Computed values

We ran vdW-DF-cx on δ-HfN (remark: doubtful: it includes the strain energy of another functional's geometry) and found that its energy relative to the P63/mmc structure is -33.16 meV/atom.